Computed values

Q: What does r²SCAN+rVV10 give for gallium-doped tetragonal Hf₀.₅Zr₀.₅O₂ (space group P42/nmc) with Ga on 6.25% of its cation sites and compensating vacancies on 1.56% of its O sites (0% biaxial strain relative to the polar phase's (111) plane, lowest-energy orientation for this phase, one Hf₁₅Zr₁₅Ga₂O₆₃ SQS cell) (remark: the tetragonal cell is distorted, and is tetragonal only on average)?
A: The mean Bader charge of Ga is 1.99 e, the mean Bader charge of Hf is 2.73 e, the mean Bader charge of Zr is 2.69 e and the mean Bader charge of O is -1.35 e.